Simulation summary

Compound, Method, Result
AlN (10-10) [P6₃mc] on a MgO (100) [Fm-3m] substrate, r2SCAN+rVV10, work of separation W_sep 1.42 J/m²; minimum atom–atom distance between film and substrate 1.86 angstrom; interfacial dipole 1.77 eV
"GaP (110) [F-43m] on a RbHoS₂ (11-20) [R-3m] substrate, fit 2", r2SCAN+rVV10, work of separation W_sep 0.641 J/m²; minimum atom–atom distance between film and substrate 2.36 angstrom; interfacial dipole 1.41 eV
LaFeO₃ (100) [Pnma] on a LaAlO₃ (10-14) [R-3c] substrate, r2SCAN+rVV10, work of separation W_sep 3.33 J/m²; minimum atom–atom distance between film and substrate 1.87 angstrom; interfacial dipole 0.0503 eV
Fm-3m PbS(100) on F-43m BP(110), r2SCAN+rVV10, work of separation W_sep 0.592 J/m²; minimum atom–atom distance between film and substrate 1.94 angstrom; interfacial dipole -1.04 eV
BaZnO₂ (01-12) [P3₁21] on a BaZnOS (010) [Cmcm] substrate, r2SCAN+rVV10, work of separation W_sep 1.03 J/m²; minimum atom–atom distance between film and substrate 2.56 angstrom; interfacial dipole -0.629 eV
Ga₂AsP (112) [P-4m2] [zincblende (110)] on a Si₃Ge (112) [P-4m2] [diamond structure (110)] substrate, r2SCAN+rVV10, work of separation W_sep 2.57 J/m²; minimum atom–atom distance between film and substrate 2.29 angstrom; interfacial dipole -0.166 eV
Ni₂Si (101) [Pnma] on a CoB (110) [Pnma] substrate, r2SCAN+rVV10, work of separation W_sep 4.33 J/m²; minimum atom–atom distance between film and substrate 1.90 angstrom; work function difference (Ni₂Si minus CoB) -0.495 eV
Pm-3m LaCd(111) on P4/mmm FePt(101), r2SCAN+rVV10, work of separation W_sep 2.88 J/m²; minimum atom–atom distance between film and substrate 2.76 angstrom; work function difference (LaCd minus FePt) -1.08 eV